Calculated properties

| formula | space group | functional | remark | energy of mixing from Hf3Rh2In3 and Sc3Rh2In3 in the P-62m structure [meV/atom] |
|---|---|---|---|---|
| Hf2ScRh2In3 | Ama2, #40 | vdW-DF-C09 | doubtful: it includes the strain energy of another functional's geometry | -3.018 |